Q: What does SevenNet-l3i5 (machine-learned potential) give for Pt6CrNb in P4/mmm?
A: The bulk modulus is 212 GPa.